single Cu atom adsorbed on Pt(111) at a biaxial strain of −1.5% by DFT (PBEsol) (remark: not checked against measurements) -> lowest hopping diffusion barrier 0.182 eV
a single Zr adatom at a close-packed step of Nb(110) by transition-state theory on RPBE with PBEsol's prefactor (remark: the same calculation in r2SCAN+rVV10 missed its lab check on barriers; the slab's magnetism may be an artefact) -> k_edge per path for hopping along the step foot (T = 25 °C) 4.4e+07 s⁻¹, k_edge per path for hopping along the step foot (T = 100 °C) 3.8e+08 s⁻¹, k_edge per path for hopping along the step foot (T = 250 °C) 4.5e+09 s⁻¹, k_edge per path for hopping along the step foot (T = 400 °C) 1.8e+10 s⁻¹
4H-CSi in P63mc, vacant C site complexed with O on the C site (Va_C–O_C), C(h) and C(k) sites, total magnetization 0 μ_B (q = +2) and 1 μ_B (q = +1) by HISS (remark: such values missed their lab check) -> classical (Franck-Condon) emission energy for radiative electron capture at charge +2 1.46 eV, vertical photoionisation energy for electron release from charge state +1 2.70 eV, vertical emission energy for recombination of a valence band hole with the defect in charge state +1 0.98 eV, E_abs for hole photoemission to the valence band from q = +2 (vertical) 2.22 eV
reaction Rh(acac)(cod)* → Rh(cod)* + acac* on Rh(111) precovered with 15.9 Zn per nm², 1.57 nm² cell, acac: acetylacetonate, cod: 1,5-cyclooctadiene by rev-vdW-DF2 (remark: this method missed its lab check on clean surfaces' barriers; it binds differently on the clean surface; the clean surface's value is doubtful) -> transition-state destabilisation relative to the clean surface, both energies referenced to the gas (positive = less stable) 1.79 eV
amorphous oxide of Ga and Zn in the atomic ratio 2:1, Zn atom (bonded to 4 O; 3.21 Å from the defect) at interstitial H (charge -1; as a hydroxyl; nearest metals Ga at 2.4 Å, Zn at 2.5 Å, Zn at 3.1 Å, Ga at 3.1 Å and Zn at 3.2 Å) by DFT (r2SCAN) (remark: not checked against measurements; a learned potential made the glass; it may ionize in a larger cell; metals trap two of the electrons; without the cell's charged background, about 0.2 eV higher per unit of positive charge; with the core hole its sign may differ) -> Zn 1s BE shift (initial state only) vs. mean Zn BE of the defect-free film -0.20 eV, initial-state Zn 1s core-level shift (CLS) from the same atom's binding energy in the pristine structure -0.03 eV
hydroxylated m-HfO2(001) slab with 7.6 bridge-bonded OH per nm² of surface, C atom (in C9H17N2Zr; bonded to H, 2 C and Zr; one of 5 alike) of the adsorbed product of the step O-H* + ZrCp(NMe2)3 → O-Zr(C5H5)(NMe2)2* + HNMe2, surface concentration Γ = 0.95 nm⁻² by PBEsol ΔSCF on r2SCAN+rVV10 geometries (remark: its lab check passed, but had no case like this; the product may have lower forms) -> C 1s core-level binding energy (CLBE, from the surface's pre-adsorption vacuum level, aligned to one measured peak) 289.82 eV
a free-standing (001) film of 6 cation layers cut from polar orthorhombic (Pca21) Hf0.5Zr0.5O2, polar axis c, Hf and Zr in alternate planes, 1×2 cell, with 2 × (OH⁻ added on the positive face and H⁺ added on the negative face), doped with 2 Nd for Hf and 1 O vacancy per 53 Å² cell, dopants in the outermost cation layer at the polarization's positive face by r2SCAN on r2SCAN+rVV10 geometries (remark: not checked against measurements; includes a lasting rearrangement of the host) -> Nd incorporation energy from hexagonal Nd2O3 with monoclinic HfO2 formed -0.638 eV per Nd
Al2SiO5/GaN(0001) interface with a nearby nitrogen vacancy, depth 6.2 Å in GaN, interface 2 = N-polar (000-1) GaN meeting Al2SiO5, 4 Ga nearest neighbours by HISS (remark: one site in one model; the same calculation in HSE06 missed its lab check) -> U_eff = E(q+1) + E(q−1) − 2E(q) at q = +2 -0.14 eV, U_eff = E(q+1) + E(q−1) − 2E(q) at q = +1 2.74 eV, U_eff = E(q+1) + E(q−1) − 2E(q) at q = 0 0.07 eV
hydrogenated amorphous silicon, with 10% H (modelled as H12Si108), reaction Si-Si + HCl → Si-Cl + H-Si of one molecule with one Si-Si bond, at one 2.41 Å bond picked as typical, with the attacked Si bonded to 4 Si, and the leaving Si to 4 Si at angles of 90°, 107° and 118° to the bond by r2SCAN+rVV10 (remark: barely checked against measurements; a learned potential made the glass; other bonds change too; probably about 0.2 eV too low, to judge by coupled cluster on molecules; the highest of 2 saddles) -> reaction barrier measured from the molecule's most stable state beside the bond 0.20 eV
amorphous phase of In-Ga-Zn-O with 1:3:2 cation stoichiometry, O atom (bonded to 1 In and 2 Zn at 1.82 to 2.12 Å), pristine structure from quench run 8 by LAK on r2SCAN geometries (remark: such values missed their lab check; a learned potential made the glass) -> ¹⁷O QCC (C_Q) -2.47 MHz
amorphous oxide of Ga and Zn in the atomic ratio 1:2, O atom (bonded to 1 Ga and 2 Zn; 3.72 Å from the defect) at interstitial H (charge -1; as H on metal; nearest metals Ga at 1.6 Å, Zn at 2.9 Å, Zn at 3.1 Å, Ga at 3.2 Å and Zn at 3.4 Å) by HSE06 on r2SCAN geometries (remark: such values missed their lab check; a learned potential made the glass; usually not the lowest form at this charge; the sign means little, as η is near 1) -> ¹⁷O QCC (C_Q) 5.26 MHz
GaN, native N interstitial complexed with Sc on the Ga site (N_i–Sc_Ga), charge 0, spin 1/2, about C1 symmetry, nucleus: Ga with 4 N at 1.84 to 1.93 Å, 1.84 Å from the atom with the most spin by hybrid DFT (HSE06) (remark: the isotropic part lacks core polarization) -> ⁶⁹Ga A-tensor eigenvalue of least magnitude -65.9 MHz, intermediate-magnitude principal value of the ⁶⁹Ga hyperfine tensor -70.2 MHz, principal value of A(⁶⁹Ga) with the greatest magnitude -71.5 MHz
bixbyite In2O3 in Ia-3, Pd on In's site, charge 0, spin 1/2, on the In site with 6 O at a mean 2.18 Å, about Ci symmetry, nucleus: In with 6 O at 2.12 to 2.23 Å, 3.81 Å from the atom with the most spin, mean of 2 alike by r2SCAN on HSE06 geometries (remark: the isotropic part lacks core polarization) -> indium-115 isotropic HFC constant 11.6 MHz, anisotropic ¹¹⁵In hyperfine interaction constant b (A∥ = a + 2b) 0.36 MHz
orthorhombic O3PbZr, Ge on the Zr site (Ge_Zr) by hybrid DFT (HSE06) -> dNN(Ge–O) at q = +4 1.77 Å, off-centre displacement of the Ge atom at charge +4 0.26 Å, dNN(Ge–O) at q = +3 1.76 Å, off-centre displacement of the Ge atom at charge +3 0.53 Å, dNN(Ge–O) at q = 0 1.82 Å, off-centre displacement of the Ge atom at charge 0 0.19 Å
As2Se3 in the amorphous state, reaction As-Se + NH3 → As-NH2 + H-Se of one molecule with one As-Se bond, at the bond with the most stable TS found by PBE0-D3(BJ) on r2SCAN+rVV10 geometries (remark: barely checked against measurements; a learned potential made the glass; probably about 0.2 eV too low, to judge by coupled cluster on molecules) -> reaction barrier measured from the molecule's most stable state beside the bond 0.97 eV
Na monomer on Pd(111) by r2SCAN+rVV10 (remark: this method missed its lab check on metal adatoms; the slab's magnetism may be an artefact) -> adatom adsorption energy E_ads (gas-phase atom as zero, negative if bound) -2.741 eV
CTa in Fm-3m, Ar_i migration, at the energy minimum Ar displaces one C atom and sits on its lattice site by r2SCAN+rVV10 + harmonic transition-state theory on rescaled r2SCAN geometries and vibrations (remark: not checked against measurements; the small cell strains the interstitial, raising its energy; the small cell strains the saddle, raising its energy; a lower path may have been missed; most of the impurity would be trapped at vacancies, so a measured diffusivity would be lower) -> log10 diffusivity (m²/s, T = 100 °C) -54.9, log10 diffusivity (m²/s, T = 400 °C) -33.9, log10 diffusivity (m²/s, T = 800 °C) -24.2, diffusion activation energy Q (from the slope of the Arrhenius plot at 400 °C) 3.48 eV, common logarithm of the diffusion frequency factor D₀ in m²/s at 400 °C -7.8
interstitial O near the interface of Si2N2O on Si(001), 4.4 Å into the amorphous Si2N2O from interface 1, bonded to 2 Si at charge 0, bonded to 3 Si at charge -2 by HISS (remark: one site in one model; one charge is only metastable; includes a wider rearrangement of the stack; not converged with the cell's size; the same calculation in HSE06 missed its lab check) -> thermodynamic charge-state transition energy (0/-2) from the top of the silicon valence band 1.77 eV
Si-H bond breaking by aqueous OH⁻ etchant on silicon (Si(SiH3)3-H cluster model), 1 more explicit water molecule(s), etchant 1 M, non-lowest associative channel by ωB97M-V/SMD//B3LYP-D4 (remark: this method missed its lab check; with so few waters the barrier may be far off) -> ΔG‡(25 °C, largest rise from reactants or any earlier minimum) 54.3 kJ/mol
thermal ALD of ZrAl3 on Al-terminated D023-ZrAl3(110) from ZrI4, then AlH3(N(CH3)3), doses: 10 Pa for 2 s then 100 Pa for 10 s, with 5 s purges by a mean-field microkinetic model on optB88-vdW//rev-vdW-DF2 (worse than guessing on published processes) (remark: this model missed its lab check; some by-products' volatility is assumed; the cycles deposit an excess of the co-reactant's metal, off the film's composition; the amount may depend on the film's assumed reach; the co-reactant alone keeps depositing its own metal) -> net growth per cycle (GPC) of Al at 300 °C 3e+06 atoms/nm², net growth per cycle (GPC) of Zr at 300 °C 7.4 atoms/nm², net growth per cycle (GPC) of Al at 400 °C 1.1e+07 atoms/nm², net growth per cycle (GPC) of Zr at 400 °C 7.7 atoms/nm²
amorphous oxide of Ga and Zn in the atomic ratio 1:5, O atom (bonded to 1 Ga and 3 Zn; 3.31 Å from the defect) at an O vacancy (charge +2; the missing O was bonded to 1 Ga and 3 Zn; nearest metals Zn at 2.2 Å, Zn at 2.4 Å, Zn at 2.8 Å, Ga at 2.9 Å and Ga at 3.1 Å) by DFT (r2SCAN) (remark: not checked against measurements; a learned potential made the glass; includes a lasting rearrangement of the glass; without the cell's charged background, about 0.2 eV higher per unit of positive charge; with the core hole its sign may differ) -> O 1s BE shift (initial state only) vs. mean O BE of the defect-free film 0.45 eV, initial-state O 1s core-level shift (CLS) from the same atom's binding energy in the pristine structure 0.08 eV
H-passivated Si(110) (initially one H per top-layer Si) with HCl added at a coverage of 1.6 nm⁻², recoil ejection of Cl from the surface, kick along the outward normal to the Cl atom, which has 1 Cl-Si bond to the surface and is outermost, 1.25 nm² cell at 0 K, one trajectory after a recoil of 4.276 eV, the departing fragment being the kicked atoms with any ligands that hung on them, less any that have broken away by r2SCAN molecular dynamics -> E_kin,n of the outgoing fragment at 10.64 fs 3.71 eV, E_kin,n of the outgoing fragment at 23.34 fs 2.53 eV, E_kin,n of the outgoing fragment at 38.74 fs 1.29 eV, E_kin,n of the outgoing fragment at 69.54 fs 0.15 eV, E_kin,n of the outgoing fragment at 98.14 fs 0.79 eV, E_kin,n of the outgoing fragment at 159.74 fs 0.47 eV
antipolar o-HfO2 (Pbca) doped with 3.12 cat.% Al and with H on 1.56% of the anion sites, stress-free, Hf31AlO63H SQS supercell, one configuration by r2SCAN+rVV10 (remark: not checked against measurements) -> energy difference from the polar Pca2_1 phase, E − E(Pca2_1) -11.7 meV per formula unit
gaseous AsHEt, name: ethylhydridoarsenic by G0W0@ωB97X-D3(BJ)//ωB97X-D3(BJ) (remark: not checked against measurements) -> ionization energy of occupied level 13, counted from the highest, degenerate levels grouped 24.5 eV
•As(Ga2As) dangling bond near the Al2O3/GaAs(001) interface with As termination, 1.6 Å into the GaAs from interface 2, the lower As-terminated (001) face of GaAs against Al2O3, total charge 0, reaction: As• + NH3 → As-NH2 + H by RPBE + transition-state theory with a kT/h prefactor (remark: one path at one site in one model; the released atom ends up bonded, not free; an end point may not be fully relaxed; the bonds that change differ from those named; more than one step, with one saddle converged; not checked against measurements) -> log10(k_rev/s⁻¹) with zero-point energy correction at 125 °C 3.6, log10(k_rev/s⁻¹) with zero-point energy correction at 400 °C 7.6
HfZrO4 in Pc, interstitial N, net spin 1 μB at charge -2 and 0 μB at charge -3 by DFT (r2SCAN) (remark: one charge is never the lowest (negative U); the same atoms are lower as another defect; the host also self-traps holes; such barriers missed their lab check, and real ones can be far lower) -> classical activation energy for hole capture at charge -3, from the CC diagram 0.17 eV, Eb (Marcus), hole capture, q = -3 0.07 eV
surface step RuF5* + AlH3* → AlH3F* + RuF4* on the Al/Ru-terminated (110) face of RuAl by RPBE//rev-vdW-DF2 (remark: a lower minimum lies just before the saddle; the top lies below the separated reactants or products) -> E_act vs. separately adsorbed reactants -0.11 eV
amorphous oxide of In and Ga in the atomic ratio 3:1, O atom (bonded to 2 In and 1 Ga at 1.87 to 2.33 Å), pristine structure from quench run 7 by LAK on r2SCAN geometries (remark: such values missed their lab check; a learned potential made the glass) -> ¹⁷O QCC (C_Q) -3.25 MHz
clean Ge(001)-2×1, reaction NH3(g) → NH2* + H* (dissociative adsorption; NH2 goes to the Ge atom and H to the Sn atom) at the two atoms of one dimer (bare Ge and bare Sn), 2.56 nm² cell by RPBE//r2SCAN+rVV10 (remark: not checked against measurements) -> adsorption energy before reaction (negative if bound) -0.66 eV, reaction energy with the separated reactants as the zero of energy, to the product 0.07 eV
gaseous N2F4, name: tetrafluorohydrazine by binary-encounter-Bethe (BEB) theory on G0W0 levels//ωB97X-D3(BJ) (remark: not checked against measurements) -> electron energy at which the ionization cross section peaks 118 eV
vacant O site near the amorphous Al2O3/monolayer MoS2 interface, 2.1 Å deep in the a-Al2O3 layer measured from interface 1, bonded to 3 Al by HSE06+D3(BJ) (remark: one site in one model; one charge is only metastable; a nearby site is lower; a lower state of another sort isn't counted; includes a wider rearrangement of the stack; not converged with the cell's size; an unsure charge correction; a lower structure may be missing; this method missed its lab check; includes rebonding) -> vertical level for charge +1 → +2 above the VBM of monolayer MoS2 -0.11 eV, reorganization energy in the final charge state, q = +1 → +2 3.17 eV, ΔQ (+2/+1) 20.9 amu^½ Å
Zr2Al2O7 in the amorphous state, reaction Al-O + H2 → Al-H + H-O of one molecule with one Al-O bond, scission of one typical 1.73 Å bond, first shell of attacked Al: 4 O, of departing O: 2 Al + 1 Zr, O-centered angles involving this bond 117° and 130° by r2SCAN on r2SCAN+rVV10 geometries (remark: the same calculation in r2SCAN+rVV10 missed its lab check on reaction energies; a learned potential made the glass; the search is unsure in glasses with a metal; the attacked bond doesn't fully break) -> reaction energy ΔE referenced to the isolated molecule and the bare glass, negative if favorable 1.32 eV